Calculated properties

Compound & Space group & Case & Method & Result \\
\hline
Pb4TeSe3 & Pm-3m & - & DFT-LDA & K0 57 GPa \\
Ru3Rh & Cmcm & (001) surface, 4.3 Å film & DFT (PBE) & surface energy per unit area 2.4 J/m2 \\